## hexagonal O4SiTi (space group P-6m2), uniaxial strain ε = +3% along [1-100]
LDA results
remark: doubtful
electron band mass: 6.78 m₀